Computed values

compound & symmetry & system & functional & remark & result \\
\hline
BaCaO2 & Pnma & (011) face & r²SCAN & - & surface energy per unit area 0.93 J/m² \\
IrLa3Pt & R3 & (0001) face & r²SCAN & - & surface energy per unit area 0.88 J/m² \\
Al2As4Sr3 & C2/c & (101) face & r²SCAN & - & surface energy per unit area 0.54 J/m² \\
AlNb4Sb2 & I4/mcm & - & r²SCAN & - & cell volume per atom 19.6 Å³ per atom \\
Cl3La3N2 & Cmcm & - & HSE06 & - & calculated direct band gap 2.73 eV; calculated band-gap energy (incl. SOC) 2.25 eV \\
PSc5Se4 & I4/m & (001) face & r²SCAN & - & r2SCAN molecular adsorption energy of N2 -0.45 eV \\
O6Ru2Y & P-31m & neutral O monovacancy & r²SCAN & - & change in total cell magnetization due to one vacancy 0.04 μB \\
Al2Mg6Sr & R-3m & - & r²SCAN+rVV10 & - & magnetic moment per atom 0.00 Bohr magnetons per atom \\
Na3SbTe3 & P213 & - & r²SCAN+rVV10 & - & mass per unit volume 4.41 g/cc; decomposition energy (negative if stable) 9 meV per atom; atomisation energy per atom 2.72 eV/atom \\
MnIn7As8S32 & I-4 & - & HSE06 & - & calculated energy band gap 1.27 eV \\
AuPd2Te6 & P-31m & - & optB86b-vdW & - & mass per unit volume 8.61 g/cc; decomposition energy (negative if stable) 1 meV per atom; N(E_F) 0.59 per eV per atom \\
Au4Y3Zn2 & Amm2 & - & r²SCAN & - & mass per unit volume 10.51 g/cc; decomposition energy (negative if stable) 9 meV per atom; atomisation energy per atom 4.02 eV/atom; N(E_F) 0.58 per eV per atom \\
Mn2Rh & Cmcm & - & r²SCAN+rVV10 & - & E_f -0.39 eV/atom \\
CoGa2 & P4/mmm & - & r²SCAN & - & E_f -0.20 eV/atom \\
O6TiZr2 & P42/mnm & - & r²SCAN & - & K_0 220 GPa \\
FeNi7O48Ta16 & C2/m & - & r²SCAN+U & - & largest local moment 3.47 μB; μ_0M_s 0.03 T; energetic preference for ferromagnetism over the lowest-lying alternative ordering -4 meV per magnetic atom \\
Ca4Cl3N3Sr2 & P-3m1 & (10-14) face & r²SCAN & - & surface energy per unit area 0.51 J/m² \\
Y17Bi6InO36 & P1 & - & r²SCANh & - & E_f -3.05 eV/atom \\
C4NbZr3 & R-3m & dilute limit of Pd doping & r²SCAN & - & dilute heat of solution of Pd 2.43 eV; enthalpy of solution of Pd at saturation 2.92 eV; Pd impurity relaxation volume Ω_rel 14.5 Å³ \\
La5Sn4 & Pnma & - & r²SCAN & the magnetic order is undecided & largest local moment 0.13 μB; μ_0M_s 0.03 T; abs(P(E_F)) 24 % \\
BiPtTi6 & Pm-3 & - & r²SCAN & the magnetic order is undecided & largest local moment 0.29 μB; μ_0M_s 0.00 T; abs(P(E_F)) 0.00 %; energetic preference for ferromagnetism over the lowest-lying alternative ordering -3 meV per magnetic atom \\
HfNbB2 & Amm2 & - & LDA & - & G 189 GPa; Young's modulus 452 GPa \\
N2OZr6 & Pnnm & (102) face & r²SCAN & - & work function φ 2.89 eV \\
BeTe & F-43m & - & derived from a search for surface states (r²SCAN+rVV10) & - & surface-to-bulk band gap ratio (semilocal DFT) 85 % \\